Computed values

At the LAK on r2SCAN geometries level, an O atom (bonded to 2 In and 2 Zn; 3.03 Å from the defect) at interstitial H (charge +1; as a hydroxyl; nearest metals Zn at 2.4 Å, Zn at 2.4 Å, In at 2.7 Å, In at 2.7 Å and In at 2.7 Å) in amorphous InGaZnO4 of low density (5.24 g/cm³) (remark: such values missed their lab check; a learned potential made the glass) shows a NQCC C_Q for ¹⁷O of 1.69 MHz.